First-principles data

When the recoil ejection of SiHO2 from the surface of Si0.5Ge0.5(100)-(2×1) with one H per dimer atom plus 6.5 additional O per nm² (kick along the outward normal to the group SiHO2 as a whole with ligands that it shared with its neighbours, which has 1 Si-O, 1 O-Ge and 1 O-Si bonds to the surface and whose Si lies 1.21 Å below the highest atom, 1.22 nm² cell at 0 K, one trajectory after a recoil of 16.16 eV) is calculated with r²SCAN molecular dynamics, the magnetic moment within the SiHO2's atomic spheres (at 7.74 fs) is 0.00 μB, the magnetic moment within the SiHO2's atomic spheres (at 16.42 fs) is 0.00 μB, the magnetic moment within the SiHO2's atomic spheres (at 26.92 fs) is 0.00 μB, the magnetic moment within the SiHO2's atomic spheres (at 38.92 fs) is 0.00 μB, the magnetic moment within the SiHO2's atomic spheres (at 52.79 fs) is 0.00 μB and the magnetic moment within the SiHO2's atomic spheres (at 68.34 fs) is 0.00 μB.